DFT results

An In atom (bonded to 6 O; 3.41 Å from the defect) at an O vacancy holding one H (charge +1; as H on metal; the missing O was bonded to 4 In; nearest metals In at 2.0 Å, In at 2.4 Å, In at 2.5 Å, In at 2.6 Å and In at 3.4 Å) in amorphous In2O3 was studied in HSE06 on r²SCAN geometries (remark: such values missed their lab check, which had only other elements; a learned potential made the glass), where its ¹¹⁵In C_Q equals 131 MHz.

Within DFT (r2SCAN), an In atom (bonded to 6 O; 3.61 Å from the defect) at an O vacancy holding one H (charge +1; as H on metal; the missing O was bonded to 2 In and 2 Zn; nearest metals Zn at 1.9 Å, In at 2.1 Å, Zn at 2.6 Å, In at 3.0 Å and In at 3.6 Å) in amorphous In-Zn mixed oxide with a molar In-to-Zn ratio of 1:1 (remark: such values missed their lab check, which had only other elements; a learned potential made the glass) is found to have a ¹¹⁵In C_Q of 137 MHz and an EFG asymmetry parameter η of 0.72.

Within HSE06 on r²SCAN geometries, an In atom (bonded to 6 O; 3.96 Å from the defect) at an O vacancy holding one H (charge +1; as H on metal; the missing O was bonded to 2 In, 1 Ga and 1 Zn; nearest metals Ga at 1.9 Å, Zn at 2.1 Å, In at 2.3 Å, In at 2.7 Å and In at 3.2 Å) in amorphous In-Ga-Zn oxide (In:Ga:Zn = 3:2:1) (remark: such values missed their lab check, which had only other elements; a learned potential made the glass) is found to have a ¹¹⁵In C_Q of -169 MHz.

Within HSE06 on r²SCAN geometries, an In atom (bonded to 5 O; 3.95 Å from the defect) at an O vacancy (charge +2; the missing O was bonded to 4 In; nearest metals In at 2.2 Å, In at 2.4 Å, In at 2.5 Å, In at 2.8 Å and Zn at 3.3 Å) in amorphous InGaZnO_x (In/Ga/Zn molar ratio 3/1/1) (remark: such values missed their lab check, which had only other elements; a learned potential made the glass; includes a lasting rearrangement of the glass) is found to have a ¹¹⁵In C_Q of -356 MHz.

Within DFT (r2SCAN), an In atom (bonded to 5 O at 2.09 to 2.21 Å) in amorphous InGaZnO_x (In/Ga/Zn molar ratio 10/1/1) (no defects, quench #7) (remark: such values missed their lab check, which had only other elements; a learned potential made the glass; the sign means little, as η is near 1) is found to have a ¹¹⁵In C_Q of 82 MHz and an EFG asymmetry parameter η of 0.94.

An In atom (bonded to 5 O; 3.35 Å from the defect) at interstitial H (charge -1; as H on metal; nearest metals In at 1.8 Å, In at 2.1 Å, In at 2.8 Å, In at 3.1 Å and In at 3.2 Å) in amorphous In-Zn mixed oxide with a molar In-to-Zn ratio of 5:1 was studied in LAK on r²SCAN geometries (remark: such values missed their lab check, which had only other elements; a learned potential made the glass; usually not the lowest form at this charge), where its ¹¹⁵In C_Q equals -116 MHz.

An In atom (bonded to 5 O; to 6 O without the defect; 2.71 Å from the defect) at an O vacancy (charge 0; the missing O was bonded to 4 In; nearest metals In at 1.9 Å, In at 2.2 Å, In at 2.3 Å, In at 2.7 Å and In at 3.9 Å) in amorphous InGaZnO_x (In/Ga/Zn molar ratio 4/1/1) was studied in LAK on r²SCAN geometries (remark: such values missed their lab check, which had only other elements; a learned potential made the glass), where its ¹¹⁵In C_Q equals -179 MHz.

An In atom (bonded to 6 O; 3.82 Å from the defect) at an O vacancy (charge 0; the missing O was bonded to 2 In and 1 Zn; nearest metals In at 1.5 Å, In at 1.9 Å, Zn at 2.1 Å, Zn at 3.6 Å and In at 3.6 Å) in amorphous In-Zn mixed oxide with a molar In-to-Zn ratio of 2:1 was studied in LAK on r²SCAN geometries (remark: such values missed their lab check, which had only other elements; a learned potential made the glass; includes a lasting rearrangement of the glass), where its ¹¹⁵In C_Q equals -264 MHz.

Within HSE06 on r²SCAN geometries, an In atom (bonded to 5 O; 3.22 Å from the defect) at interstitial H (charge -1; as a hydroxyl; nearest metals In at 2.8 Å, In at 2.8 Å, In at 3.0 Å, In at 3.0 Å and In at 3.2 Å) in amorphous In-Ga mixed oxide with a molar In-to-Ga ratio of 2:1 (remark: such values missed their lab check, which had only other elements; a learned potential made the glass; metals trap two of the electrons, and in HSE06 such forms are almost never as stable as charge +1; includes a lasting rearrangement of the glass) is found to have a ¹¹⁵In C_Q of -299 MHz.

Within HSE06 on r²SCAN geometries, an In atom (bonded to 6 O at 2.14 to 2.24 Å) in amorphous In-Zn mixed oxide with a molar In-to-Zn ratio of 1:2 (no defects, quench #5) (remark: such values missed their lab check, which had only other elements; a learned potential made the glass) is found to have a ¹¹⁵In C_Q of -145 MHz.

Within DFT (r2SCAN), an In atom (bonded to 4 O; to 5 O without the defect; 2.21 Å from the defect) at an O vacancy (charge 0; the missing O was bonded to 3 In; nearest metals In at 1.4 Å, In at 2.1 Å, In at 2.2 Å, Ga at 3.1 Å and Zn at 3.3 Å) in amorphous InGaZnO_x (In/Ga/Zn molar ratio 2/3/1) (remark: such values missed their lab check, which had only other elements; a learned potential made the glass) is found to have a ¹¹⁵In C_Q of 124 MHz and an EFG asymmetry parameter η of 0.71.

An In atom (bonded to 6 O; to 5 O without the defect; 3.48 Å from the defect) at interstitial H (charge -1; as H on metal; nearest metals Zn at 1.7 Å, Zn at 1.7 Å, Zn at 2.6 Å, Zn at 2.7 Å and Zn at 3.0 Å) in amorphous InGaZnO_x (In/Ga/Zn molar ratio 2/1/3) was studied in LAK on r²SCAN geometries (remark: such values missed their lab check, which had only other elements; a learned potential made the glass; usually not the lowest form at this charge; includes a lasting rearrangement of the glass; the sign means little, as η is near 1), where its ¹¹⁵In C_Q equals 171 MHz.

Within DFT (r2SCAN), an In atom (bonded to 6 O; 3.90 Å from the defect) at an O vacancy holding two H (charge 0; as two H on metals; the missing O was bonded to 2 In and 2 Zn; nearest metals In at 2.1 Å, Zn at 2.3 Å, In at 2.4 Å, Zn at 2.6 Å and Zn at 3.7 Å) in amorphous InGaZnO_x (In/Ga/Zn molar ratio 5/1/3) (remark: such values missed their lab check, which had only other elements; a learned potential made the glass) is found to have a ¹¹⁵In C_Q of 216 MHz and an EFG asymmetry parameter η of 0.72.

Within HSE06 on r²SCAN geometries, an In atom (bonded to 4 O; to 5 O without the defect; 3.96 Å from the defect) at an O vacancy (charge +2; the missing O was bonded to 1 In and 3 Zn; nearest metals Zn at 2.3 Å, In at 2.3 Å, Zn at 2.6 Å, Zn at 2.7 Å and Zn at 2.7 Å) in amorphous In-Zn mixed oxide with a molar In-to-Zn ratio of 1:3 (remark: such values missed their lab check, which had only other elements; a learned potential made the glass) is found to have a ¹¹⁵In C_Q of -287 MHz.

Within HSE06 on r²SCAN geometries, an In atom (with a share of the trapped electrons; neighbours O at 2.05, 2.18, 2.19, 2.24 and 2.26 Å; nearest metal Ga at 2.80 Å; 2.08 Å from the defect) at an O vacancy (charge 0; the missing O was bonded to 3 In and 1 Ga; nearest metals Ga at 1.6 Å, In at 2.1 Å, In at 2.6 Å, In at 2.6 Å and Ga at 3.6 Å) in amorphous In-Ga oxide (In:Ga = 1:1) (remark: such values missed their lab check, which had only other elements; a learned potential made the glass) is found to have a ¹¹⁵In C_Q of 118 MHz and an EFG asymmetry parameter η of 0.47.

Within LAK on r²SCAN geometries, an In atom (with a share of the trapped electrons; neighbours O at 2.20, 2.20, 2.25, 2.29 and 2.37 Å; nearest metal In at 2.78 Å; 3.38 Å from the defect) at interstitial H (charge -1; as a hydroxyl; nearest metals In at 2.4 Å, Ga at 2.5 Å, In at 2.8 Å, In at 2.8 Å and In at 3.2 Å) in amorphous InGaZnO_x (In/Ga/Zn molar ratio 2/1/1) (remark: such values missed their lab check, which had only other elements; a learned potential made the glass; it may ionize in a larger cell; metals trap two of the electrons, and in HSE06 such forms are almost never as stable as charge +1; includes a lasting rearrangement of the glass) is found to have a ¹¹⁵In C_Q of -324 MHz and an EFG asymmetry parameter η of 0.52.

An In atom (bonded to 6 O; to 5 O without the defect; 3.04 Å from the defect) at an O vacancy (charge +2; the missing O was bonded to 2 Ga and 1 Zn; nearest metals Zn at 2.0 Å, Ga at 2.3 Å, Ga at 2.6 Å, In at 3.0 Å and Ga at 3.7 Å) in amorphous In-Ga-Zn oxide (In:Ga:Zn = 1:4:1) was studied in DFT (r2SCAN) (remark: such values missed their lab check, which had only other elements; a learned potential made the glass; includes a lasting rearrangement of the glass), where its ¹¹⁵In C_Q equals -345 MHz and its EFG asymmetry parameter η equals 0.46.

An In atom (bonded to 6 O at 2.04 to 2.30 Å) in amorphous InGaZnO_x (In/Ga/Zn molar ratio 2/1/2) (no defects, quench #5) was studied in DFT (r2SCAN) (remark: such values missed their lab check, which had only other elements; a learned potential made the glass), where its ¹¹⁵In C_Q equals -145 MHz and its EFG asymmetry parameter η equals 0.84.

Within DFT (r2SCAN), an In atom (bonded to 7 O at 2.12 to 2.37 Å) in amorphous In-Ga mixed oxide with a molar In-to-Ga ratio of 3:1 (no defects, quench #5) (remark: such values missed their lab check, which had only other elements; a learned potential made the glass) is found to have a ¹¹⁵In C_Q of 190 MHz and an EFG asymmetry parameter η of 0.29.

Within DFT (r2SCAN), an In atom (bonded to 6 O; to 5 O without the defect; 2.84 Å from the defect) at an O vacancy (charge +2; the missing O was bonded to 3 Ga; nearest metals Ga at 1.9 Å, Ga at 2.2 Å, Ga at 2.6 Å, In at 2.8 Å and Ga at 3.1 Å) in amorphous In-Ga mixed oxide with a molar In-to-Ga ratio of 1:2 (remark: such values missed their lab check, which had only other elements; a learned potential made the glass; includes a lasting rearrangement of the glass) is found to have a ¹¹⁵In C_Q of 141 MHz and an EFG asymmetry parameter η of 0.54.

An In atom (with a share of the trapped electrons; neighbours O at 2.13, 2.17, 2.27 and 2.36 Å; nearest metal Zn at 2.61 Å; 5.11 Å from the defect) at an O vacancy holding one H (charge -1; as H on metal; the missing O was bonded to 1 Ga and 2 Zn; nearest metals Ga at 1.8 Å, Zn at 1.9 Å, Zn at 2.5 Å, Ga at 2.9 Å and Zn at 3.4 Å) in amorphous InGaZnO_x (In/Ga/Zn molar ratio 1/3/6) was studied in HSE06 on r²SCAN geometries (remark: such values missed their lab check, which had only other elements; a learned potential made the glass; it may ionize in a larger cell; metals trap two of the electrons, and in HSE06 such forms are almost never as stable as charge +1), where its ¹¹⁵In C_Q equals -370 MHz and its EFG asymmetry parameter η equals 0.72.

Within LAK on r²SCAN geometries, an In atom (bonded to 6 O; 3.34 Å from the defect) at interstitial H (charge -1; as H on metal; nearest metals Ga at 1.6 Å, In at 2.0 Å, In at 3.3 Å, Ga at 3.4 Å and Ga at 3.5 Å) in amorphous In-Ga mixed oxide with a molar In-to-Ga ratio of 1:5 (remark: such values missed their lab check, which had only other elements; a learned potential made the glass; usually not the lowest form at this charge) is found to have a ¹¹⁵In C_Q of -136 MHz.

Within HSE06 on r²SCAN geometries, an In atom (with a share of the trapped electrons; neighbours O at 2.06, 2.09 and 2.13 Å; nearest metal Zn at 2.76 Å; 1.78 Å from the defect) at an O vacancy (charge 0; the missing O was bonded to 1 In and 2 Zn; nearest metals Zn at 1.6 Å, Zn at 1.7 Å, In at 1.8 Å, Zn at 2.8 Å and In at 3.0 Å) in amorphous InGaZnO_x (In/Ga/Zn molar ratio 1/1/4) (remark: such values missed their lab check, which had only other elements; a learned potential made the glass; the sign means little, as η is near 1) is found to have a ¹¹⁵In C_Q of -166 MHz and an EFG asymmetry parameter η of 0.94.

An In atom (bonded to 5 O; 3.63 Å from the defect) at interstitial H (charge +1; as a hydroxyl; nearest metals In at 2.5 Å, Zn at 2.5 Å, Zn at 2.5 Å, Ga at 2.8 Å and Zn at 3.1 Å) in amorphous InGaZnO4 was studied in HSE06 on r²SCAN geometries (remark: such values missed their lab check, which had only other elements; a learned potential made the glass), where its ¹¹⁵In C_Q equals -193 MHz.